{"compound": "monolayer SnSSe on monolayer ZrSe2, Se-Sn-S from the bottom, in the stacking halfway between AbC AcB and AbC BaC", "system": "sites lettered from the bottom, anions in capitals, strained to a common lattice", "method": "rev-vdW-DF2", "remark": "not checked against measurements", "ΔV (top vacuum − bottom vacuum) [mV]": -298.9}
{"compound": "AbbA BccB-stacked GaSe-type Ga2SSe bilayer, upper layer S-Ga-Ga-Se and lower layer Se-Ga-Ga-S from the bottom", "system": "sites lettered from the bottom, anions in capitals", "method": "HSE06-D3(BJ) on r²SCAN+rVV10 geometries", "remark": "not checked against measurements", "ΔV (top vacuum − bottom vacuum) [mV]": 0.4}
{"compound": "AbC BcA-stacked PtSSe/PtS2 heterobilayer with PtSSe on top, ordered S-Pt-Se from the bottom", "system": "sites lettered from the bottom, anions in capitals, strained to a common lattice", "method": "rev-vdW-DF2", "remark": "not checked against measurements", "ΔV (top vacuum − bottom vacuum) [mV]": 697.5, "interlayer shear mode frequency in the rigid-layer approximation [1/cm]": 12.9, "layer-breathing phonon frequency with the layers treated as rigid [1/cm]": 29.8}
{"compound": "parallel bilayer of GaSe-type AlSe on SnS2 in AbC CaaC stacking", "system": "sites lettered from the bottom, anions in capitals, strained to a common lattice", "method": "HSE06-D3(BJ) on r²SCAN+rVV10 geometries", "remark": "not checked against measurements", "ΔV (top vacuum − bottom vacuum) [mV]": -4.8}